Calculated properties

* MgGa₂Ge₂O₈ [#14]: HSE06 hybrid DFT E_form -1.98 eV per atom
* MgTl3 [Imm2]: r2SCAN meta-GGA E_form 0.03 eV per atom
* Th₂AsO₃ [#12]: r2SCAN meta-GGA E_form -3.42 eV per atom
* Li₄La₇Sb₅O₂₄ [#146]: r2SCAN meta-GGA E_form -2.68 eV per atom
* CsRbLiAlH6 [F-43m]: r²SCAN+rVV10 E_form -0.34 eV per atom
* KSb₃O₄Br₂ [#38]: r2SCAN meta-GGA E_form -1.40 eV per atom
* CaZn₃ [#194]: DFT (PBE) E_form -0.20 eV per atom
* MgCu₂Al [#225]: r2SCAN meta-GGA E_form -0.19 eV per atom
* BaThAlP₃ [#63]: r²SCAN+rVV10 E_form -1.28 eV per atom
* rosiaite-type SrSb₂O₆: r²SCAN+rVV10 E_form -2.14 eV per atom
* Sc4Ge2C [I4/mmm]: r2SCAN meta-GGA E_form -0.89 eV per atom
* PbPdF₈ [#2]: r²SCAN+rVV10 E_form -1.73 eV per atom
* Ni5GaSb [P4/mmm]: r2SCAN meta-GGA E_form -0.18 eV per atom
* TlSbO₃ [#227]: r2SCAN meta-GGA E_form -1.32 eV per atom
* LiCa2C3H [P4/mbm]: r2SCAN meta-GGA E_form -0.38 eV per atom
* Rb₄CdSb₂ [#166]: r²SCAN+rVV10 E_form -0.52 eV per atom
* FeRuP8 [C2]: r2SCAN meta-GGA E_form -0.40 eV per atom
* AgGaTeSe [Pna21]: r²SCAN+rVV10 E_form -0.39 eV per atom
* CsLa(CN2)2 [C2]: r2SCAN meta-GGA E_form -0.80 eV per atom
* HfZr₂N₃ [#164]: r2SCAN meta-GGA E_form -1.94 eV per atom
* LaAgNb4O12 [Pmc21]: r2SCAN meta-GGA E_form -2.82 eV per atom
* YMgGa [#189]: r2SCAN meta-GGA E_form -0.58 eV per atom
* ZrNiCuSn [#216]: DFT (PBE) E_form -0.37 eV per atom
* Ti3Re3BeSi2 [P-62m]: DFT (PBE) E_form -0.60 eV per atom
* Na₃AuCd₂S₂ [#166]: DFT (PBE) E_form -0.70 eV per atom
* NaCu₂P [#129]: r2SCAN meta-GGA E_form -0.31 eV per atom
* Th3Al2C4 [P2/m]: r2SCAN meta-GGA E_form -0.37 eV per atom
* shandite Ni₃Sn₂S₂: r²SCAN+rVV10 E_form -0.42 eV per atom
* Sc2PS [R-3m]: r²SCAN+rVV10 E_form -1.99 eV per atom
* YbZnGaH [#129]: DFT (PBE) E_form -0.40 eV per atom
* Na4Ti11O24 [C2/m]: r2SCAN meta-GGA E_form -3.13 eV per atom
* 2H-NbSe₂ [#194]: r²SCAN+D4 E_form -1.01 eV per atom